First-principles data

Co₂CaSi₂ in I4/mmm | r2SCAN meta-GGA (remark: metallic, and in good metals electrons carry most of the heat) | electronic thermal conductivity by Wiedemann Franz at 300 K: 63 W/(m K) | bulk over shear modulus: 1.32 | longitudinal sound speed: 7.06 km/s | transverse sound speed: 4.33 km/s | mean sound speed: 4.78 km/s | Debye temperature: 580 K | minimum lattice thermal conductivity: 1.5 W/(m K)
BaNi3Cu2 in P6/mmm | r2SCAN meta-GGA (remark: metallic, and in good metals electrons carry most of the heat) | electronic thermal conductivity by Wiedemann Franz at 300 K: 31 W/(m K) | bulk over shear modulus: 2.41 | longitudinal sound speed: 4.51 km/s | transverse sound speed: 2.33 km/s | mean sound speed: 2.61 km/s | Debye temperature: 313 K | minimum lattice thermal conductivity: 0.83 W/(m K)
Nb in Im-3m | r2SCAN meta-GGA (remark: metallic, and in good metals electrons carry most of the heat) | electronic thermal conductivity by Wiedemann Franz at 300 K: 38 W/(m K) | transverse sound speed: 1.67 km/s | mean sound speed: 1.90 km/s | Debye temperature: 216 K | minimum lattice thermal conductivity: 0.67 W/(m K) [lab value: transverse speed of sound = 2100 m/s (bcc), Debye temperature = 275 K (bcc, 298 K)]
InBi₄Se₇ in P3̄m1 | r2SCAN+rVV10 (remark: metallic, and in good metals electrons carry most of the heat) | electronic thermal conductivity by Wiedemann Franz at 300 K (PBEsol + spin-orbit coupling): 0.90 W/(m K) | longitudinal sound speed: 2.64 km/s | transverse sound speed: 1.37 km/s | mean sound speed: 1.54 km/s | Debye temperature: 150 K | minimum lattice thermal conductivity: 0.32 W/(m K)